Relaxed structures from a DFT study of interstitial B at the 1/2⟨110⟩ 60° dislocation in Pt (Fm-3m)

They can include metastable forms and reference structures, such as a clean host or a free molecule. Learned potentials proposed many of the starting structures, and made any amorphous part.

The defect in the dipole's cell (BPt630), relaxed in PBEsol with the first 417 atoms held:
631
Lattice="42.2779 0 -0.6929 1.1936 27.1104 0.6847 0 0 8.3149" pbc="T T T"
Pt 40.86 10.074 -0.264
Pt 42.398 12.442 -0.335
Pt 39.259 14.587 -0.259
Pt 14.929 1.365 -0.198
Pt 25.012 7.633 -0.173
Pt 39.349 7.726 -0.17
Pt 36.134 9.88 -0.16
Pt 37.696 12.225 -0.211
Pt 41.211 3.319 -0.053
Pt 33.006 5.25 -0.098
Pt 37.839 5.403 -0.083
Pt 29.799 7.508 -0.136
Pt 34.577 7.553 -0.115
Pt 31.403 9.778 -0.118
Pt 26.667 9.852 -0.117
Pt 32.986 12.081 -0.124
Pt 34.557 14.402 -0.139
Pt 39.685 1.034 0.012
Pt 36.293 3.096 -0.031
Pt 6.497 8.136 0.16
Pt 3.283 10.302 0.276
Pt 1.832 7.935 0.397
Pt 3.902 3.552 0.641
Pt 0.425 5.613 0.55
Pt 2.385 1.282 0.67
Pt 5.384 5.79 0.67
Pt 7.409 1.505 0.841
Pt 37.831 23.591 0.782
Pt 42.799 23.824 0.782
Pt 39.347 25.862 0.753
Pt 41.306 21.53 0.872
Pt 39.896 19.208 1.022
Pt 40.049 12.33 1.115
Pt 41.607 14.702 1.062
Pt 38.444 16.842 1.143
Pt 12.444 1.446 1.191
Pt 9.064 3.68 1.159
Pt 30.59 5.237 1.244
Pt 20.866 5.542 1.173
Pt 15.929 5.752 1.247
Pt 27.405 7.556 1.227
Pt 22.625 7.728 1.214
Pt 41.734 7.829 1.162
Pt 38.498 9.97 1.181
Pt 35.341 12.139 1.224
Pt 36.91 14.479 1.191
Pt 33.849 3.011 1.324
Pt 14.135 3.605 1.255
Pt 35.419 5.313 1.308
Pt 40.266 5.507 1.277
Pt 10.762 5.854 1.346
Pt 32.19 7.507 1.269
Pt 36.963 7.631 1.253
Pt 17.899 7.949 1.26
Pt 13.284 8.148 1.343
Pt 29.034 9.793 1.27
Pt 33.769 9.811 1.255
Pt 24.306 9.941 1.27
Pt 19.616 10.17 1.302
Pt 37.2 0.908 1.405
Pt 42.171 1.156 1.377
Pt 38.747 3.204 1.353
Pt 8.763 8.133 1.436
Pt 14.958 10.408 1.369
Pt 21.236 12.392 1.36
Pt 16.558 12.638 1.411
Pt 2.049 26.11 1.411
Pt 7.009 26.345 1.436
Pt 10.299 10.499 1.458
Pt 11.866 12.784 1.473
Pt 18.149 14.861 1.467
Pt 13.451 15.044 1.499
Pt 8.742 15.061 1.545
Pt 15.062 17.283 1.539
Pt 10.327 17.362 1.539
Pt 7.154 19.589 1.536
Pt 3.893 21.74 1.505
Pt 8.726 21.892 1.52
Pt 5.439 24.047 1.453
Pt 5.625 10.413 1.583
Pt 7.17 12.741 1.56
Pt 4.032 14.919 1.631
Pt 5.595 17.263 1.58
Pt 2.381 19.417 1.591
Pt 11.931 19.631 1.558
Pt 13.566 21.857 1.617
Pt 10.327 24.161 1.561
Pt 4.186 8.041 1.68
Pt 0.937 10.184 1.742
Pt 2.468 12.557 1.679
Pt 0.869 17.07 1.684
Pt 15.229 24.049 1.711
Pt 11.971 26.372 1.709
Pt 2.878 5.714 1.933
Pt 1.406 3.435 2.005
Pt 4.893 1.414 2.082
Pt 41.839 25.987 2.124
Pt 6.46 3.672 2.175
Pt 40.326 23.708 2.189
Pt 42.273 19.314 2.337
Pt 38.853 21.428 2.261
Pt 42.398 12.442 2.437
Pt 40.791 16.959 2.449
Pt 9.943 1.492 2.474
Pt 40.859 10.074 2.507
Pt 39.259 14.587 2.513
Pt 37.541 19.102 2.509
Pt 14.929 1.365 2.573
Pt 16.637 3.508 2.587
Pt 18.411 5.65 2.59
Pt 8.079 5.824 2.644
Pt 29.799 7.508 2.636
Pt 25.012 7.633 2.599
Pt 39.349 7.726 2.602
Pt 20.252 7.835 2.617
Pt 36.134 9.88 2.612
Pt 32.986 12.081 2.648
Pt 37.696 12.225 2.561
Pt 34.557 14.402 2.632
Pt 36.293 3.096 2.741
Pt 41.211 3.319 2.719
Pt 11.615 3.668 2.662
Pt 33.006 5.25 2.674
Pt 37.839 5.403 2.688
Pt 13.394 5.828 2.683
Pt 34.577 7.553 2.657
Pt 15.576 8.061 2.684
Pt 31.403 9.778 2.654
Pt 26.667 9.852 2.654
Pt 21.955 10.049 2.667
Pt 17.285 10.295 2.717
Pt 39.685 1.034 2.783
Pt 11.017 8.177 2.773
Pt 12.629 10.482 2.798
Pt 18.898 12.518 2.77
Pt 14.214 12.732 2.826
Pt 2.986 23.939 2.84
Pt 4.534 26.236 2.789
Pt 6.497 8.136 2.932
Pt 7.97 10.47 2.898
Pt 9.519 12.784 2.899
Pt 15.803 14.967 2.87
Pt 11.096 15.078 2.904
Pt 7.96 17.331 2.938
Pt 12.695 17.344 2.923
Pt 4.767 19.512 2.939
Pt 9.541 19.634 2.925
Pt 1.466 21.637 2.916
Pt 6.312 21.83 2.886
Pt 11.142 21.902 2.95
Pt 7.883 24.131 2.87
Pt 9.486 26.403 2.935
Pt 3.283 10.302 3.048
Pt 4.817 12.664 3.001
Pt 6.387 15.004 2.968
Pt 3.231 17.173 3.01
Pt 14.325 19.58 2.967
Pt 12.779 24.121 3.044
Pt 1.679 14.814 3.077
Pt 1.832 7.935 3.169
Pt 14.443 26.308 3.173
Pt 0.425 5.613 3.322
Pt 2.385 1.282 3.441
Pt 3.902 3.552 3.412
Pt 5.385 5.79 3.442
Pt 39.347 25.862 3.524
Pt 7.409 1.505 3.613
Pt 41.306 21.53 3.643
Pt 37.831 23.591 3.554
Pt 42.799 23.824 3.553
Pt 41.607 14.702 3.833
Pt 39.896 19.208 3.794
Pt 9.064 3.68 3.931
Pt 20.866 5.543 3.944
Pt 41.734 7.829 3.933
Pt 40.049 12.33 3.886
Pt 38.444 16.842 3.915
Pt 12.444 1.446 3.963
Pt 14.135 3.605 4.027
Pt 30.59 5.237 4.016
Pt 40.266 5.507 4.048
Pt 15.929 5.752 4.018
Pt 32.19 7.507 4.04
Pt 27.405 7.556 3.998
Pt 36.963 7.631 4.025
Pt 22.625 7.728 3.986
Pt 17.9 7.949 4.032
Pt 29.034 9.793 4.042
Pt 33.769 9.811 4.026
Pt 24.306 9.941 4.042
Pt 38.498 9.97 3.953
Pt 35.341 12.139 3.996
Pt 36.91 14.479 3.962
Pt 42.171 1.156 4.149
Pt 33.849 3.011 4.096
Pt 38.747 3.204 4.125
Pt 35.419 5.313 4.079
Pt 10.763 5.854 4.118
Pt 13.284 8.148 4.114
Pt 19.616 10.17 4.074
Pt 14.958 10.408 4.14
Pt 21.236 12.392 4.132
Pt 37.2 0.908 4.177
Pt 8.763 8.133 4.208
Pt 10.299 10.499 4.23
Pt 16.558 12.638 4.183
Pt 11.866 12.784 4.245
Pt 18.149 14.861 4.239
Pt 5.439 24.047 4.225
Pt 2.049 26.11 4.182
Pt 7.009 26.345 4.208
Pt 7.17 12.741 4.331
Pt 13.451 15.044 4.271
Pt 8.742 15.061 4.316
Pt 15.062 17.283 4.311
Pt 10.327 17.362 4.311
Pt 7.153 19.589 4.308
Pt 11.931 19.631 4.33
Pt 3.893 21.74 4.277
Pt 8.726 21.892 4.292
Pt 10.327 24.161 4.332
Pt 5.625 10.413 4.355
Pt 2.468 12.557 4.45
Pt 4.032 14.919 4.403
Pt 5.595 17.263 4.352
Pt 2.381 19.417 4.362
Pt 13.566 21.857 4.389
Pt 4.186 8.041 4.452
Pt 0.937 10.184 4.514
Pt 0.869 17.07 4.456
Pt 15.229 24.049 4.482
Pt 11.971 26.372 4.48
Pt 2.878 5.714 4.705
Pt 1.406 3.435 4.777
Pt 4.894 1.414 4.854
Pt 6.46 3.672 4.947
Pt 41.839 25.987 4.895
Pt 38.853 21.428 5.033
Pt 40.325 23.708 4.96
Pt 42.273 19.314 5.109
Pt 9.943 1.492 5.246
Pt 42.398 12.442 5.208
Pt 40.791 16.959 5.22
Pt 14.929 1.365 5.345
Pt 40.859 10.074 5.279
Pt 37.696 12.225 5.332
Pt 39.259 14.587 5.284
Pt 37.541 19.102 5.281
Pt 16.638 3.508 5.359
Pt 11.615 3.668 5.433
Pt 33.006 5.25 5.445
Pt 18.412 5.65 5.362
Pt 8.079 5.824 5.416
Pt 29.799 7.508 5.408
Pt 25.012 7.633 5.37
Pt 34.577 7.553 5.428
Pt 39.349 7.726 5.373
Pt 20.252 7.835 5.389
Pt 31.403 9.778 5.425
Pt 26.667 9.852 5.426
Pt 36.134 9.88 5.384
Pt 21.955 10.049 5.439
Pt 32.986 12.081 5.419
Pt 34.557 14.402 5.404
Pt 36.293 3.096 5.513
Pt 41.211 3.319 5.491
Pt 37.839 5.403 5.46
Pt 13.394 5.828 5.455
Pt 15.576 8.061 5.456
Pt 11.017 8.177 5.545
Pt 17.285 10.295 5.489
Pt 18.898 12.518 5.542
Pt 39.685 1.034 5.555
Pt 12.629 10.482 5.569
Pt 14.214 12.732 5.597
Pt 15.803 14.967 5.641
Pt 2.986 23.939 5.612
Pt 7.883 24.131 5.642
Pt 4.534 26.236 5.56
Pt 6.497 8.136 5.703
Pt 7.97 10.47 5.67
Pt 9.519 12.784 5.67
Pt 6.387 15.004 5.739
Pt 11.096 15.078 5.675
Pt 7.96 17.331 5.71
Pt 12.695 17.344 5.695
Pt 4.767 19.512 5.711
Pt 9.541 19.634 5.697
Pt 14.325 19.58 5.739
Pt 1.465 21.637 5.688
Pt 6.312 21.83 5.658
Pt 11.142 21.902 5.722
Pt 9.486 26.403 5.706
Pt 3.283 10.302 5.819
Pt 4.817 12.664 5.772
Pt 1.679 14.814 5.848
Pt 3.231 17.173 5.782
Pt 12.779 24.121 5.815
Pt 1.832 7.935 5.94
Pt 14.443 26.308 5.944
Pt 0.425 5.613 6.093
Pt 2.385 1.282 6.213
Pt 3.902 3.552 6.184
Pt 5.385 5.79 6.213
Pt 37.831 23.591 6.326
Pt 42.799 23.824 6.325
Pt 39.347 25.862 6.296
Pt 7.409 1.505 6.384
Pt 41.306 21.53 6.415
Pt 41.607 14.702 6.605
Pt 39.896 19.208 6.565
Pt 12.444 1.446 6.735
Pt 9.064 3.68 6.702
Pt 20.866 5.543 6.716
Pt 41.734 7.829 6.705
Pt 38.498 9.97 6.725
Pt 40.049 12.33 6.658
Pt 36.91 14.479 6.734
Pt 38.444 16.842 6.686
Pt 14.135 3.605 6.798
Pt 30.59 5.237 6.788
Pt 40.266 5.507 6.82
Pt 15.929 5.752 6.79
Pt 32.19 7.507 6.812
Pt 27.405 7.556 6.77
Pt 36.963 7.631 6.797
Pt 22.625 7.728 6.758
Pt 17.9 7.949 6.803
Pt 29.034 9.793 6.814
Pt 33.769 9.811 6.798
Pt 24.306 9.941 6.814
Pt 19.616 10.17 6.846
Pt 35.341 12.139 6.768
Pt 37.2 0.908 6.948
Pt 42.171 1.156 6.921
Pt 33.849 3.011 6.867
Pt 38.747 3.204 6.897
Pt 35.419 5.313 6.851
Pt 10.762 5.854 6.889
Pt 13.284 8.148 6.886
Pt 14.958 10.408 6.912
Pt 21.236 12.392 6.904
Pt 8.763 8.133 6.98
Pt 10.299 10.499 7.002
Pt 16.558 12.638 6.954
Pt 11.866 12.784 7.017
Pt 18.149 14.861 7.011
Pt 13.451 15.044 7.042
Pt 3.893 21.74 7.048
Pt 5.439 24.047 6.996
Pt 2.049 26.11 6.954
Pt 7.009 26.345 6.979
Pt 5.625 10.413 7.126
Pt 7.17 12.741 7.103
Pt 8.742 15.061 7.088
Pt 5.595 17.263 7.123
Pt 15.062 17.283 7.083
Pt 10.327 17.362 7.083
Pt 2.381 19.417 7.134
Pt 7.153 19.589 7.08
Pt 11.931 19.631 7.101
Pt 8.726 21.892 7.063
Pt 10.327 24.161 7.104
Pt 4.186 8.041 7.224
Pt 2.468 12.557 7.222
Pt 4.032 14.919 7.174
Pt 0.869 17.07 7.227
Pt 13.566 21.857 7.16
Pt 0.937 10.184 7.286
Pt 15.229 24.049 7.254
Pt 11.971 26.372 7.252
Pt 1.406 3.435 7.549
Pt 2.878 5.714 7.477
Pt 4.893 1.414 7.625
Pt 6.46 3.672 7.718
Pt 40.325 23.708 7.732
Pt 41.839 25.987 7.667
Pt 38.853 21.428 7.804
Pt 42.273 19.314 7.88
Pt 9.943 1.492 8.018
Pt 40.791 16.959 7.992
Pt 16.637 3.508 8.131
Pt 18.411 5.65 8.134
Pt 37.541 19.102 8.053
Pt 11.615 3.668 8.205
Pt 8.079 5.824 8.187
Pt 13.393 5.828 8.227
Pt 20.252 7.835 8.16
Pt 15.576 8.061 8.227
Pt 21.955 10.049 8.211
Pt 11.017 8.177 8.317
Pt 17.285 10.295 8.261
Pt 12.629 10.482 8.341
Pt 18.898 12.518 8.314
Pt 4.533 26.236 8.332
Pt 7.97 10.47 8.442
Pt 14.214 12.732 8.369
Pt 9.519 12.784 8.442
Pt 15.803 14.967 8.413
Pt 11.096 15.078 8.447
Pt 6.312 21.83 8.429
Pt 2.986 23.939 8.384
Pt 7.883 24.131 8.414
Pt 4.817 12.664 8.544
Pt 6.387 15.004 8.511
Pt 7.96 17.331 8.482
Pt 12.695 17.344 8.467
Pt 4.767 19.512 8.483
Pt 9.541 19.634 8.468
Pt 14.325 19.58 8.511
Pt 1.465 21.637 8.46
Pt 11.142 21.902 8.493
Pt 9.485 26.403 8.478
Pt 1.679 14.814 8.62
Pt 3.231 17.173 8.554
Pt 12.779 24.121 8.587
Pt 14.443 26.308 8.716
Pt 24.834 0.904 -0.347
Pt 19.892 1.142 -0.293
Pt 26.508 3.078 -0.264
Pt 21.599 3.28 -0.268
Pt 29.783 0.777 -0.239
Pt 28.166 5.278 -0.185
Pt 23.308 5.439 -0.224
Pt 31.406 2.99 -0.126
Pt 28.28 12.089 -0.078
Pt 29.863 14.352 -0.055
Pt 34.736 0.812 -0.01
Pt 23.576 12.265 -0.046
Pt 25.166 14.48 0.01
Pt 31.42 16.643 -0.038
Pt 32.932 18.987 -0.019
Pt 20.487 14.737 0.06
Pt 26.758 16.703 0.052
Pt 22.098 16.956 0.121
Pt 28.39 18.976 0.078
Pt 31.207 21.293 0.137
Pt 23.79 19.17 0.17
Pt 19.084 19.405 0.21
Pt 25.726 21.321 0.237
Pt 27.696 23.543 0.235
Pt 20.832 21.595 0.259
Pt 22.597 23.739 0.28
Pt 17.676 23.967 0.334
Pt 29.346 25.699 0.282
Pt 24.336 25.864 0.288
Pt 32.766 23.494 0.363
Pt 19.376 26.12 0.377
Pt 34.359 25.673 0.608
Pt 36.352 21.345 0.761
Pt 27.295 0.81 1.06
Pt 22.363 1.019 1.053
Pt 17.411 1.262 1.144
Pt 24.057 3.169 1.106
Pt 28.952 3.012 1.176
Pt 19.126 3.395 1.152
Pt 25.74 5.347 1.17
Pt 32.25 0.754 1.283
Pt 30.633 12.061 1.289
Pt 25.925 12.16 1.324
Pt 32.209 14.355 1.292
Pt 33.755 16.666 1.293
Pt 35.215 19 1.253
Pt 27.515 14.39 1.365
Pt 22.825 14.607 1.422
Pt 29.091 16.644 1.394
Pt 30.663 18.97 1.423
Pt 24.427 16.82 1.476
Pt 19.764 17.081 1.526
Pt 26.119 19.032 1.52
Pt 28.444 21.282 1.515
Pt 21.448 19.297 1.582
Pt 16.708 19.501 1.595
Pt 23.259 21.483 1.627
Pt 30.185 23.461 1.593
Pt 25.075 23.615 1.631
Pt 26.805 25.754 1.65
Pt 33.72 21.31 1.676
Pt 18.404 21.697 1.656
Pt 20.121 23.863 1.701
Pt 21.847 25.996 1.717
Pt 31.814 25.655 1.794
Pt 16.906 26.224 1.794
Pt 35.301 23.493 2.033
Pt 36.851 25.741 2.112
Pt 24.827 0.903 2.425
Pt 29.758 0.757 2.532
Pt 19.889 1.141 2.48
Pt 26.506 3.074 2.507
Pt 21.598 3.279 2.504
Pt 23.308 5.439 2.548
Pt 31.4 2.983 2.645
Pt 28.165 5.276 2.586
Pt 36.102 16.732 2.608
Pt 28.28 12.088 2.694
Pt 23.576 12.266 2.726
Pt 29.863 14.351 2.718
Pt 31.421 16.639 2.734
Pt 34.727 0.808 2.759
Pt 25.166 14.481 2.781
Pt 20.488 14.738 2.832
Pt 26.759 16.696 2.824
Pt 32.929 18.987 2.756
Pt 22.1 16.959 2.891
Pt 17.417 17.19 2.923
Pt 28.405 18.96 2.852
Pt 23.798 19.181 2.939
Pt 31.094 21.28 2.887
Pt 19.081 19.403 2.981
Pt 25.801 21.364 2.954
Pt 20.813 21.593 3.029
Pt 15.985 21.784 3.036
Pt 27.609 23.489 2.952
Pt 32.729 23.468 3.129
Pt 22.577 23.742 3.051
Pt 17.671 23.965 3.107
Pt 29.291 25.662 3.057
Pt 24.317 25.87 3.06
Pt 19.372 26.119 3.15
Pt 34.339 25.66 3.375
Pt 36.361 21.345 3.53
Pt 27.292 0.808 3.832
Pt 22.363 1.018 3.828
Pt 17.411 1.262 3.916
Pt 28.951 3.01 3.946
Pt 24.057 3.169 3.877
Pt 19.126 3.395 3.924
Pt 25.739 5.347 3.941
Pt 35.218 18.998 4.022
Pt 32.252 0.753 4.05
Pt 30.633 12.061 4.06
Pt 25.925 12.16 4.096
Pt 27.515 14.39 4.139
Pt 32.209 14.356 4.064
Pt 33.754 16.667 4.066
Pt 22.825 14.608 4.193
Pt 29.092 16.643 4.168
Pt 24.427 16.822 4.247
Pt 30.661 18.968 4.204
Pt 19.764 17.081 4.297
Pt 26.12 19.034 4.275
Pt 28.448 21.278 4.257
Pt 21.447 19.296 4.351
Pt 16.707 19.501 4.368
Pt 33.76 21.314 4.439
Pt 23.253 21.481 4.373
Pt 18.403 21.697 4.431
Pt 30.194 23.455 4.357
Pt 25.077 23.611 4.376
Pt 26.802 25.749 4.416
Pt 20.121 23.862 4.474
Pt 21.847 25.995 4.492
Pt 31.821 25.651 4.559
Pt 16.906 26.224 4.566
Pt 35.32 23.5 4.8
Pt 36.859 25.746 4.88
Pt 24.833 0.904 5.195
Pt 29.779 0.773 5.302
Pt 19.893 1.142 5.252
Pt 26.507 3.078 5.278
Pt 21.599 3.279 5.276
Pt 23.308 5.439 5.319
Pt 31.405 2.988 5.415
Pt 28.166 5.278 5.357
Pt 36.102 16.731 5.38
Pt 34.739 0.815 5.529
Pt 28.28 12.089 5.466
Pt 23.577 12.265 5.497
Pt 29.864 14.351 5.49
Pt 31.42 16.642 5.508
Pt 32.932 18.989 5.525
Pt 25.166 14.482 5.552
Pt 20.487 14.737 5.603
Pt 26.758 16.704 5.595
Pt 28.389 18.973 5.629
Pt 31.223 21.294 5.631
Pt 22.098 16.956 5.662
Pt 17.417 17.191 5.694
Pt 23.79 19.17 5.708
Pt 25.731 21.312 5.671
Pt 27.708 23.528 5.669
Pt 19.083 19.405 5.753
Pt 20.83 21.594 5.8
Pt 15.988 21.786 5.809
Pt 22.596 23.738 5.82
Pt 29.341 25.69 5.831
Pt 24.336 25.862 5.831
Pt 32.782 23.494 5.897
Pt 17.676 23.967 5.88
Pt 19.377 26.119 5.923
Pt 34.37 25.676 6.147
Pt 36.362 21.344 6.304
Pt 27.305 0.82 6.602
Pt 22.37 1.016 6.598
Pt 24.059 3.17 6.649
Pt 17.412 1.263 6.687
Pt 28.955 3.017 6.718
Pt 19.126 3.396 6.696
Pt 25.74 5.348 6.713
Pt 32.271 0.767 6.824
Pt 30.633 12.061 6.832
Pt 32.209 14.357 6.836
Pt 33.755 16.667 6.837
Pt 35.218 18.998 6.795
Pt 25.926 12.161 6.867
Pt 27.514 14.393 6.909
Pt 29.09 16.649 6.939
Pt 22.824 14.604 6.965
Pt 24.423 16.813 7.019
Pt 30.66 18.982 6.97
Pt 28.744 21.278 7.04
Pt 19.763 17.081 7.069
Pt 26.103 19.029 7.058
Pt 21.445 19.292 7.124
Pt 16.709 19.502 7.139
B 26.897 22.246 7.113
Pt 30.279 23.503 7.137
Pt 33.758 21.317 7.216
Pt 23.255 21.471 7.156
Pt 18.411 21.698 7.201
Pt 25.089 23.612 7.161
Pt 20.133 23.863 7.245
Pt 26.834 25.763 7.188
Pt 31.862 25.681 7.334
Pt 21.857 25.995 7.262
Pt 16.907 26.224 7.338
Pt 35.323 23.502 7.576
Pt 36.862 25.747 7.656
Pt 36.102 16.731 8.152
Pt 17.418 17.191 8.466
Pt 15.989 21.786 8.579

The defect in the perfect supercell (BPt243), relaxed in PBEsol with the first 33 atoms held:
244
Lattice="21.6026 0 1.3858 12.0015 20.3671 1.3858 0 0 8.3149" pbc="T T T"
Pt 5.601 4.526 1.386
Pt 12.002 6.789 1.386
Pt 6.401 2.263 2.772
Pt 3.2 4.526 2.772
Pt 8.001 4.526 2.772
Pt 24.003 6.789 2.772
Pt 16.002 9.052 2.772
Pt 20.803 9.052 2.772
Pt 17.602 11.315 2.772
Pt 5.601 4.526 4.157
Pt 12.002 6.789 4.157
Pt 21.603 6.789 4.157
Pt 18.402 9.052 4.157
Pt 6.401 2.263 5.543
Pt 3.2 4.526 5.543
Pt 8.001 4.526 5.543
Pt 24.003 6.789 5.543
Pt 16.002 9.052 5.543
Pt 20.803 9.052 5.543
Pt 17.602 11.315 5.543
Pt 5.601 4.526 6.929
Pt 12.002 6.789 6.929
Pt 21.603 6.789 6.929
Pt 18.402 9.052 6.929
Pt 6.401 2.263 8.315
Pt 3.2 4.526 8.315
Pt 8.001 4.526 8.315
Pt 24.003 6.789 8.315
Pt 16.002 9.052 8.315
Pt 20.803 9.052 8.315
Pt 17.602 11.315 8.315
Pt 21.603 6.789 9.701
Pt 18.402 9.052 9.701
Pt 0.016 0.011 0.001
Pt 2.409 0.006 1.387
Pt 7.202 0.002 1.385
Pt 11.998 0.003 1.385
Pt 16.801 0.038 1.386
Pt 4.004 2.266 1.386
Pt 8.8 2.264 1.385
Pt 13.598 2.277 1.385
Pt 18.407 2.282 1.386
Pt 10.4 4.526 1.386
Pt 15.201 4.538 1.386
Pt 7.2 6.784 1.386
Pt 16.803 6.794 1.386
Pt 8.803 9.04 1.386
Pt 13.603 9.052 1.386
Pt 10.406 11.301 1.387
Pt 15.203 11.314 1.387
Pt 12.006 13.575 1.388
Pt 13.615 15.842 1.387
Pt 0.01 0.005 2.774
Pt 4.805 0.003 2.772
Pt 9.598 0.002 2.77
Pt 14.39 0.031 2.781
Pt 19.223 0.029 2.772
Pt 1.603 2.267 2.773
Pt 11.198 2.266 2.77
Pt 16 2.285 2.772
Pt 20.811 2.275 2.773
Pt 12.799 4.532 2.771
Pt 17.604 4.537 2.772
Pt 22.405 4.53 2.772
Pt 4.8 6.785 2.772
Pt 9.602 6.784 2.772
Pt 14.402 6.794 2.772
Pt 19.204 6.793 2.772
Pt 6.4 9.041 2.772
Pt 11.204 9.046 2.772
Pt 25.601 9.044 2.772
Pt 8.003 11.293 2.773
Pt 12.805 11.312 2.772
Pt 22.396 11.309 2.772
Pt 27.199 11.296 2.772
Pt 9.615 13.545 2.786
Pt 28.804 13.539 2.773
Pt 14.405 13.576 2.772
Pt 19.198 13.575 2.772
Pt 23.987 13.567 2.772
Pt 11.235 15.839 2.786
Pt 16.007 15.841 2.772
Pt 20.793 15.838 2.771
Pt 25.568 15.829 2.771
Pt 30.497 15.774 2.777
B 28.804 16.972 2.772
Pt 12.822 18.11 2.774
Pt 17.605 18.106 2.772
Pt 22.39 18.103 2.771
Pt 32.039 18.116 2.774
Pt 27.11 18.171 2.768
Pt 2.407 0.005 4.158
Pt 7.201 0.002 4.157
Pt 11.991 0.008 4.157
Pt 16.791 0.032 4.165
Pt 4.002 2.265 4.158
Pt 8.799 2.264 4.157
Pt 13.594 2.279 4.158
Pt 18.404 2.274 4.16
Pt 10.4 4.526 4.157
Pt 15.2 4.538 4.157
Pt 20.004 4.53 4.159
Pt 7.2 6.784 4.158
Pt 16.803 6.794 4.158
Pt 8.803 9.039 4.158
Pt 23.201 9.049 4.158
Pt 13.603 9.052 4.157
Pt 10.409 11.298 4.16
Pt 15.204 11.314 4.158
Pt 20 11.312 4.158
Pt 24.795 11.303 4.158
Pt 26.383 13.549 4.157
Pt 12.013 13.57 4.161
Pt 16.802 13.577 4.158
Pt 21.594 13.572 4.158
Pt 13.619 15.84 4.161
Pt 18.4 15.84 4.158
Pt 23.183 15.835 4.158
Pt 27.957 15.772 4.226
Pt 15.213 18.108 4.158
Pt 19.997 18.105 4.157
Pt 24.77 18.105 4.167
Pt 29.653 18.171 4.225
Pt 0.01 0.005 5.543
Pt 4.804 0.003 5.543
Pt 9.595 0.003 5.543
Pt 14.387 0.018 5.541
Pt 19.203 0.002 5.545
Pt 1.603 2.266 5.543
Pt 11.196 2.267 5.543
Pt 15.995 2.286 5.543
Pt 20.804 2.265 5.544
Pt 12.799 4.532 5.543
Pt 17.604 4.535 5.543
Pt 22.403 4.528 5.543
Pt 4.799 6.786 5.543
Pt 9.602 6.784 5.543
Pt 14.401 6.794 5.543
Pt 19.204 6.792 5.543
Pt 6.4 9.043 5.544
Pt 11.204 9.046 5.544
Pt 25.602 9.048 5.544
Pt 8.008 11.291 5.544
Pt 12.808 11.311 5.545
Pt 22.4 11.312 5.544
Pt 27.202 11.303 5.545
Pt 9.616 13.56 5.546
Pt 14.408 13.575 5.545
Pt 19.199 13.575 5.544
Pt 23.994 13.573 5.545
Pt 11.223 15.833 5.547
Pt 16.008 15.841 5.544
Pt 20.792 15.838 5.543
Pt 12.825 18.105 5.545
Pt 17.605 18.106 5.543
Pt 22.385 18.105 5.544
Pt 28.816 13.545 5.554
Pt 25.571 15.841 5.551
Pt 30.426 15.825 5.559
Pt 27.184 18.118 5.553
Pt 32.037 18.104 5.555
Pt 2.409 0.006 6.929
Pt 7.201 0.002 6.929
Pt 11.99 0.008 6.927
Pt 16.79 0.032 6.92
Pt 4.003 2.266 6.929
Pt 8.799 2.264 6.929
Pt 13.594 2.279 6.927
Pt 18.404 2.275 6.928
Pt 10.4 4.526 6.929
Pt 15.2 4.538 6.929
Pt 20.004 4.53 6.929
Pt 7.2 6.784 6.929
Pt 16.803 6.794 6.929
Pt 8.803 9.039 6.93
Pt 13.603 9.052 6.93
Pt 23.202 9.05 6.929
Pt 10.409 11.299 6.929
Pt 15.204 11.314 6.93
Pt 20.001 11.312 6.929
Pt 24.802 11.313 6.929
Pt 12.013 13.57 6.93
Pt 16.802 13.576 6.93
Pt 21.596 13.573 6.929
Pt 26.403 13.576 6.929
Pt 13.619 15.84 6.929
Pt 18.399 15.839 6.93
Pt 23.18 15.84 6.928
Pt 28.003 15.84 6.93
Pt 15.213 18.107 6.93
Pt 19.996 18.104 6.929
Pt 24.781 18.112 6.927
Pt 29.604 18.105 6.93
Pt 4.805 0.003 8.315
Pt 9.598 0.002 8.315
Pt 14.388 0.033 8.301
Pt 19.222 0.029 8.316
Pt 1.607 2.268 8.315
Pt 11.199 2.266 8.315
Pt 16 2.285 8.314
Pt 20.811 2.275 8.315
Pt 12.799 4.532 8.315
Pt 17.604 4.537 8.315
Pt 22.405 4.529 8.315
Pt 4.799 6.785 8.315
Pt 9.602 6.784 8.315
Pt 14.402 6.794 8.315
Pt 19.204 6.793 8.315
Pt 6.4 9.041 8.315
Pt 11.204 9.046 8.316
Pt 25.602 9.048 8.314
Pt 8.003 11.293 8.315
Pt 12.805 11.312 8.317
Pt 22.4 11.311 8.314
Pt 27.202 11.303 8.314
Pt 9.614 13.547 8.306
Pt 28.814 13.546 8.308
Pt 14.405 13.576 8.317
Pt 19.199 13.575 8.315
Pt 23.993 13.573 8.313
Pt 11.235 15.84 8.306
Pt 16.007 15.841 8.316
Pt 20.791 15.838 8.315
Pt 25.57 15.841 8.305
Pt 30.423 15.826 8.307
Pt 12.822 18.11 8.316
Pt 17.604 18.106 8.316
Pt 22.386 18.105 8.312
Pt 27.181 18.12 8.3
Pt 32.037 18.104 8.309
Pt 27.954 15.774 9.635
Pt 29.65 18.173 9.634
Pt 20.005 4.534 9.701
Pt 23.201 9.048 9.7
Pt 19.999 11.312 9.701
Pt 24.795 11.303 9.7
Pt 26.383 13.548 9.701
Pt 16.802 13.576 9.702
Pt 21.594 13.572 9.7
Pt 18.4 15.839 9.701
Pt 23.183 15.835 9.699
Pt 15.212 18.108 9.702
Pt 19.997 18.104 9.701
Pt 24.77 18.106 9.688
